1. ordered NbAs0.25P0.75 (space group #5), +3% shear strain between [001] and [010]: DFT (PBE) (remark: doubtful) density of states within about 0.2 eV of the Fermi level 0.125 states/eV per atom
2. CrB (space group Cmcm), -2% uniaxial strain along [010]: r2SCAN meta-GGA lowest optical phonon at the zone centre (negative if imaginary) 297.4 cm⁻¹
3. ordered MgBeTe0.5Se1.5 (space group #160): DFT (PBEsol) lowest optical phonon at the zone centre (negative if imaginary) 33.68 cm⁻¹
4. K2ClBr (space group P4/mmm): PBE+D3 hole mass (harmonic mean over directions) 1.545 m_e
5. ordered Mg0.5Zn0.5O (space group #12): r2SCAN meta-GGA volume 9.5 Å³/atom
6. ordered Sn0.1Ge0.7Si0.2 (space group #160), +1% biaxial strain in the (0001) plane: DFT (PBE) strain normal to the (0001) plane -0.408 %
7. CuGa2SiN4 (space group P-6m2): DFT (PBEsol) lattice constant a 3.189 Å, lattice constant c 9.351 Å, density 5.787 g/cm³, mean distance to the nearest neighbour 1.889 Å, shortest distance from N to its first shell of neighbours 1.841 Å, longest distance from N to its first shell of neighbours 1.959 Å
8. theta-aluminium oxide, +1% uniaxial strain along [001]: DFT (PBEsol) longest distance from O to its first shell of neighbours 2.003 Å, mean transverse strain -0.332 %